DFT results

Crystal & Space group & System & Method & Remark & Result \\
\hline
Ni$_{2}$Sb$_{2}$Sr & P4/nmm, No. 129 & neutral strontium-site vacancy, 30-atom cell & MS0 & - & D(E) averaged from about 0.4 eV below to about 0.4 eV above E$_{F}$ 0.582 states/eV per atom \\
CdSeTe$_{7}$Zn$_{7}$ & P1, No. 1 & - & DFT-r2SCAN & - & lattice parameter a 4.309 Å; b 8.319 Å; c 13.44 Å \\
NbPtAu & Cmcm & (001) surface, 6.9 Å film & DFT-r2SCAN & - & avg. NN distance r$_{NN}$ 2.771 Å; slab thickness between the outermost nuclei 5.261 Å; separation of the closest pair of atoms 2.731 Å \\
GaO$_{3}$Sc & P6$_{3}$/mmc, No. 194 & neutral hydrogen at an interstitial site, 30-atom cell, from the pure elements & DFT-PBEsol & - & E$_{form}$ 1.02 eV \\
CuGaSe$_{3}$Zn(010) surface & Cm, No. 8 & 5.9 Å film & HISS & - & ionisation energy 6.17 eV \\
Ba$_{2}$SiSnZn$_{2}$ & P-6m2, No. 187 & - & DFT-r2SCAN & - & heat of formation -0.53 eV atom⁻¹ \\
CoPd$_{2}$Ti$_{3}$ & P4/mmm, No. 123 & - & DFT-HSE06 & - & computed bandgap 0.00 eV \\
Sc3Ga4Ge2 & P-62m & (10-10) surface, 5.9 Å film & DFT (LDA) & doubtful: it includes the strain energy of another functional's geometry & E$_{surf}$ 1.19 J/m² \\
Hg$_{3}$SeTe$_{2}$(010) surface & Imm2, No. 44 & 6.8 Å film & DFT-r2SCAN & - & E$_{vac}$ − E$_{CBM}$ 4.21 eV \\
LaY4Al2 & R-3m & (10-11) surface, 9.0 Å film & DFT-r2SCAN & - & work function φ 2.75 eV \\
Au6CuSn12 & R-3 & - & r2SCAN+rVV10 & - & average volume per atom 25.1 Å^3/atom \\
C$_{4}$TaTi$_{3}$ & Cmmm, No. 65 & - & vdW-DF2 & - & D(E) averaged from about 0.4 eV below to about 0.4 eV above E$_{F}$ 0.251 states/eV per atom \\
Ga$_{2}$RhSc$_{3}$ & P4/mmm, No. 123 & - & r2SCAN+D3(BJ)-ATM & - & heat of formation -0.82 eV atom⁻¹ \\
NO$_{5}$Sc$_{5}$ & C2/m, No. 12 & neutral scandium-site vacancy (site 1 of 3), 33-atom cell, from the pure elements & SevenNet-l3i5 (machine-learned potential) & - & E$_{form}$ 0.97 eV \\
Pb3Cd5S6Te2 & Cm & As substituting for S (site 2 of 6), 1 in 12 & DFT-PBEsol & - & energy of substitution 1.93 eV \\
PtS$_{6}$SeTe & Cm, No. 8 & - & HSE06+D3 & - & avg. distance from Te to its 5 NNs 2.579 Å; avg. distance from Se to its 5 NNs 2.444 Å \\